r2SCAN meta-GGA predicts that TiNb3N4 (space group Pm-3m) has a modulus of rigidity of 148 GPa and an E-modulus of 383 GPa.
r2SCAN+rVV10 predicts that In2Se5 (space group C2/m) (element: In) has an In EFG Vzz of -10.87 10²¹ V/m², an asymmetry parameter of the electric field gradient at the indium site of 0.42, a ¹¹⁵In quadrupolar coupling constant CQ of 202.8 MHz and a frequency of the highest ¹¹⁵In nuclear quadrupole resonance transition of 33.3 MHz.
r2SCAN meta-GGA gives U2Au3Ga (space group C2/c) a calculated band-gap energy of 0.00 eV.
r2SCAN meta-GGA predicts that the (0001) surface of Ta2V2C3 (space group R-3m) has a surface energy of 2.26 J/m².
r2SCAN+rVV10 gives Pr5AgSn3 (space group P63/mcm) a bulk elastic modulus of 60 GPa.
r2SCAN meta-GGA predicts that CdIn2Se2S2 (space group F-43m) has a net spin moment of 0.00 μB per atom.
DFT (PBEsol) gives CaYCu4Si4 (space group P4/mmm) an atomic volume of 15.5 Å³ per atom.
r2SCAN meta-GGA gives the (10-10) surface of Zr3Pd4 (space group R-3) a work function Φ of 3.75 eV.